Calculated properties

CpH adsorbed on Si/Ti-terminated Ti5Si3(0001) | detailed balance with unit sticking on RPBE//rev-vdW-DF2 (remark: the same calculation in rev-vdW-DF2 missed its lab check on binding energies; its magnetic state may differ from rev-vdW-DF2's; the program warned about an electronic state) | log10 k_des (s⁻¹) at 200 °C 9.9 | log10 k_des (s⁻¹) at 300 °C 11.3 | log10 k_des (s⁻¹) at 400 °C 12.2
CHCOH(ads) on Ru(0001) | detailed balance with unit sticking on r2SCAN+rVV10//rev-vdW-DF2 (remark: the same calculation in rev-vdW-DF2 missed its lab check on binding energies) | log10 k_des (s⁻¹) at 200 °C -23.8 | log10 k_des (s⁻¹) at 300 °C -16.5 | log10 k_des (s⁻¹) at 400 °C -11.4
MoOI₂ on the Si-terminated (110) surface of Mo₃Si | detailed balance with unit sticking on r2SCAN+rVV10//rev-vdW-DF2 (remark: the same calculation in rev-vdW-DF2 missed its lab check on binding energies) | log10 k_des (s⁻¹) at 200 °C -29.8 | log10 k_des (s⁻¹) at 300 °C -21.2 | log10 k_des (s⁻¹) at 400 °C -15.3
NO adsorbate on the Ni/Si-terminated NiSi(111) facet | detailed balance with unit sticking on RPBE//rev-vdW-DF2 (remark: the same calculation in rev-vdW-DF2 missed its lab check on binding energies) | log10 k_des (s⁻¹) at 200 °C -2.5 | log10 k_des (s⁻¹) at 300 °C 1.0 | log10 k_des (s⁻¹) at 400 °C 3.4
adsorbed Ti(CH₃)Cl₃ on Si–Ti-terminated C54-TiSi₂(131) (lattice constants ordered a < b < c) | detailed balance with unit sticking on rev-vdW-DF2 (remark: this method missed its lab check on binding energies; some starts fell apart, so it may be short-lived) | log10 k_des (s⁻¹) at 200 °C -14.0 | log10 k_des (s⁻¹) at 300 °C -8.4 | log10 k_des (s⁻¹) at 400 °C -4.4
CH3C(CH2)NH2 adsorbed on Al-terminated θ-CuAl2(001) | detailed balance with unit sticking on RPBE//rev-vdW-DF2 (remark: the same calculation in rev-vdW-DF2 missed its lab check on binding energies) | log10 k_des (s⁻¹) at 200 °C 9.6 | log10 k_des (s⁻¹) at 300 °C 11.2 | log10 k_des (s⁻¹) at 400 °C 12.3
(CH3)2NNH2 adsorbed on Mo(110) | detailed balance with unit sticking on RPBE//rev-vdW-DF2 (remark: the same calculation in rev-vdW-DF2 missed its lab check on binding energies) | log10 k_des (s⁻¹) at 200 °C 12.3 | log10 k_des (s⁻¹) at 300 °C 13.2 | log10 k_des (s⁻¹) at 400 °C 13.8
HCl adsorbed on Si-terminated Mo5Si3(110) | detailed balance with unit sticking on optB88-vdW//rev-vdW-DF2 (remark: the same calculation in rev-vdW-DF2 missed its lab check on binding energies) | log10 k_des (s⁻¹) at 200 °C 11.3 | log10 k_des (s⁻¹) at 300 °C 11.7 | log10 k_des (s⁻¹) at 400 °C 11.9